Simulation summary

We ran r²SCAN on the (11-20) facet of TiTaCN (R3m) (7.7 Å film) and found that its surface formation energy is 3.2 J m⁻².
We ran SevenNet-l3i5 (machine-learned potential) on the (110) surface of Sr2SiO4 (P21/m) (7.7 Å film) and found that its surface formation energy is 1.0 J m⁻².
When the (110) surface of MgLaAgIn (F-43m) (7.7 Å film) is calculated with PET-MAD-S 1.6 (machine-learned potential), the surface formation energy is 0.8 J m⁻².
When the (110) facet of Heusler MnPd2Sn (4.5 Å film) is calculated with r2SCAN+rVV10, the surface formation energy is 1.3 J m⁻².
When the (100) facet of Mg2ScSn3 (Cmmm) (6.7 Å film) is calculated with DFT-LDA (remark: doubtful: it includes the strain energy of another functional's geometry), the surface formation energy is 0.9 J m⁻².
When the (101) facet of Ir3Si (I4/mcm) (6.6 Å film) is calculated with SevenNet-l3i5 (machine-learned potential), the surface formation energy is 2.0 J m⁻².
When the (100) facet of NiAg2Al4 (I4mm) (4.3 Å film) is calculated with HSE (remark: doubtful: it includes the strain energy of another functional's geometry), the surface formation energy is 1.2 J m⁻².
When the (111) facet of NbW (Fd-3m) (14.8 Å film) is calculated with PBEsol+SOC, the surface formation energy is 3.2 J m⁻².
We ran GGA-PBEsol on the (111) facet of RhPt3 (Pm-3m) (6.7 Å film) and found that its surface formation energy is 2.1 J m⁻².
When the (10-11) facet of Rh2Pd3 (R-3m) (9.4 Å film) is calculated with mBEEF (remark: doubtful: it includes the strain energy of another functional's geometry), the surface formation energy is 1.8 J m⁻².
We ran PBEsol+SOC on the (110) facet of Ti3In (Fm-3m) (9.3 Å film) (remark: doubtful: the cells may differ in a second way, such as a distortion that only some of them made, so their differences needn't come from the stated change) and found that its surface formation energy is 1.5 J m⁻².
When the (111) surface of Rb2PdI6 (Fm-3m) (6.4 Å film) is calculated with BLYP, the surface formation energy is 0.0 J m⁻².
We ran r2SCAN+D3(BJ) on the (100) facet of TiTaCu (P4/nmm) (8.0 Å film) and found that its surface formation energy is 2.8 J m⁻².
We ran rev-vdW-DF2 on the (11-20) surface of TiCu2Al4 (R3m) (4.2 Å film) (remark: doubtful: it includes the strain energy of another functional's geometry) and found that its surface formation energy is 1.4 J m⁻².
We ran r²SCAN on the (101) facet of BaSr4Ca (P4/mmm) (13.3 Å film) and found that its surface formation energy is 0.4 J m⁻².
We ran WC on the (10-10) facet of MgCu3Zn2 (P63/mmc) (3.6 Å film) (remark: doubtful: it includes the strain energy of another functional's geometry) and found that its surface formation energy is 1.9 J m⁻².